Calculated properties

Q: What does MS-PBEl give for B substituting for C (site 2 of 2) in TiMoC (R3m) (1 in 8)?
A: The mean density of states in a window of roughly ±0.4 eV centred on E$_F$ is 0.722 states/eV per atom.

Q: What does PBEsol give for TaTe2Br2 (C2/m)?
A: The minimum atomic pair distance r$_{min}$ is 2.703 Å.

Q: What does HISS give for TlCdSbBr6 (P312)?
A: The electron effective mass is 1.04 m₀.

Q: What does HSE06 give for BaLaSb (I4/mmm, tetragonal)?
A: The cell volume per atom is 38.6 Å^3/atom.

Q: What does r²SCAN give for Ti-site Sn (Sn$_{Ti}$) (next to 2 C and 4 N) in TiHfCN (Pmm2, orthorhombic) (substitution level 1/8)?
A: The mean density of states in a window of roughly ±0.4 eV centred on E$_F$ is 0.275 states/eV per atom.

Q: What does r²SCAN give for ZrTa$_5$C$_6$(010) surface (Cmmm, orthorhombic) (film 13.4 angstroms in thickness)?
A: The computed band gap is 0.00 eV.

Q: What does PBEsol+DMFT give for neutral antisite Nb on the Ni sublattice (Nb$_{Ni}$) in NbCo$_4$Ni (F$\bar{4}$3m, cubic) (24-atom supercell)?
A: The largest persistent d-electron local moment in the paramagnet is 0.408 μ_B and the largest instantaneous d-shell magnetic moment is 1.755 μ_B.

Task: estimate the r²SCAN+SOC result for the (100) surface of BaCaLa (P4/nmm) (5.9 Å film) (remark: doubtful).
Answer: mean density of states in a window of roughly ±0.2 eV centred on E$_F$ 1.607 states/eV per atom

Task: estimate the SG4 result for ordered AgTe$_{0.5}$S$_{0.5}$(100) surface (Cmc2$_1$, orthorhombic) (film 4.4 angstroms in thickness).
Answer: computed band gap 1.21 eV

Task: estimate the SevenNet-l3i5 (machine-learned potential) result for TeO$_3$ (R$\bar{3}$c, rhombohedral).
Answer: formation energy from the elements -0.80 eV atom⁻¹
Experiment gives TeO3 (R-3c) a formation enthalpy of -352 kJ/mol.

Task: estimate the PBEsol result for a neutral vacancy on the Co sublattice (V$_{Co}$) (site 2 of 6) in Nb$_3$MoCo$_8$ (Cm, monoclinic) (36-atom supercell).
Answer: mean radial displacement of the defect's first coordination shell (positive outward) -0.027 Å and maximum atomic displacement in the host lattice 0.178 Å

Task: estimate the LDA result for Fe$_4$Pt$_4$Ni (I4/mmm, tetragonal).
Answer: magnetization M 1.46 μB/atom